Ta (No. 229), Ag randomly substituted for Ta, 12.0 defects per 100 lattice sites
functional: PBEsol
closest Ag···Ag contact: 2.78 Å
minimum Ag–Ta nearest-neighbor distance: 2.77 Å
closest Ta···Ta contact: 2.70 Å